First-principles data

Task: estimate the optB88-vdW result for GaAlPd2Mg6 (space group Pmm2) (remark: doubtful: it includes the strain energy of another functional's geometry).
Answer: ΔE_mix vs. Pmmn Mg3PdGa and Pmmn Mg3PdAl 1.152 meV atom⁻¹